Calculated properties

Within v2-sregTM, tetragonal SrRu2GeAs (I4mm, #107) is found to have a density of states within about 0.2 eV of the Fermi energy of 0.499 states/eV per atom.
Within PET-OMat-S (machine-learned potential), rhombohedral LaCo4Al3 (R-3m, #166) is found to have an arithmetic mean of the Voigt and Reuss shear moduli of 33.33 GPa, a Young's modulus (Voigt–Reuss–Hill average) of 90.31 GPa, a stiffness matrix element C11 of 200.7 GPa, a stiffness matrix element C12 of 94.56 GPa, a stiffness matrix element C13 of 57.60 GPa and a stiffness matrix element C33 of 139.6 GPa.
Within r²SCAN+rVV10, tetragonal ordered Cd0.6Hg0.4Se0.2Te0.8 (I-4m2, #119) is found to have a cell volume per atom of 33.5 A^3/atom.
monoclinic CsRb2Ir3Se6 (Cm, #8) was studied in PBEsol (remark: without LO-TO splitting), where its highest optical phonon frequency at Γ equals 225 cm-1.
rhombohedral VFe3O6 (R3, #146) was studied in PBEsol (remark: not the ground state), where its total magnetic moment per atom equals 1.30 μ_B/atom.
Within MACE-MPA-0 (machine-learned potential), MgZn5S4Se2 (P3m1) (+1% biaxial strain in the (0001) plane) is found to have an elastic strain energy of 1.644 meV/atom and an avg. in-plane stress (+ = tension) of 1.184 GPa.
Within PET-MAD-S 1.6 (machine-learned potential), rhombohedral NaLuPo2 (R-3m, #166) (remark: without LO-TO splitting) is found to have a highest optical phonon frequency at Γ of 132 cm-1.
Within HSE06, orthorhombic Pb2BeS3 (Immm, #71) is found to have a calculated VBM–CBM gap of 0.00 eV.
orthorhombic ZnGeN2 ([100] axis strained uniaxially by +1%) was studied in PBEsol, where its lowest optical phonon frequency at Γ (imaginary shown as negative) equals 126.1 cm-1, its ε∞ (isotropic average) equals 6.084 and its orientationally averaged refractive index in the long-wavelength limit equals 2.466. When ZnGeN2 (Pna21) is measured, the refractive index is 2.34 (film, at 632.8 nm, in the basal plane, TM guided mode, assumed to be n_y).
orthorhombic TaNiCo2Cu2 (Imm2, #44) was studied in PBEsol, where its bulk modulus equals 224 GPa.
Within revTPSS, monoclinic ordered SrSn2Te0.5S2.5 (C2, #5) is found to have a conduction-band effective mass of 0.48 m_e.
Within LDA, tetragonal LaAu5Zn (I-4m2, #119) is found to have a cell volume per atom of 18.7 A^3/atom.